r²SCAN run on Ga₂Al₄O₉ (No. 165) finished: density ρ = 4.88 g/cc, E_hull (compound itself excluded from the hull) = 14 meV/atom, atomisation energy per atom = 5.93 eV per atom
r²SCAN run on Ac₂BiO₂ (No. 64), (112) surface finished: γ_surf = 0.8 J m⁻²